DFT results

BaLaNO (11-20) surface (R3m), 9.4 Å film; GGA-PBEsol; electron affinity 1.28 eV
BeCN2 (110) surface (I-42d), 13.6 Å film; DFT-LDA; electron affinity 2.41 eV
1T-SnSSe, nanosheet, 5 layers; rev-vdW-DF2 (remark: doubtful); electron affinity 6.33 eV
Hf2PtSe4Te2 (Cm), nanosheet, 1 layer; DFT-LDA (remark: doubtful); electron affinity 4.81 eV